DFT results

AgF2 [Cmce], biaxially strained by +1% in the (010) plane; optB88-vdW; N(E) within ~0.2 eV of E_F 0.562 states/eV per atom
CrFeIr2 [Pmmm]; DFT-LDA; N(E) within ~0.2 eV of E_F 1.125 states/eV per atom; average v_F 3.387 10⁵ m/s; degree of spin polarisation around E_F 1.09 %; Hill shear modulus 196.8 GPa; VRH Young's modulus 487.4 GPa; highest spin magnetic moment among all atomic sites 1.624 μ_B